First-principles data

At the GGA-PBEsol level, the (100) surface of AgCd2AlSe4 (space group I-42m) (9.0 Å film) shows a γ_surf of 0.6 J/m2.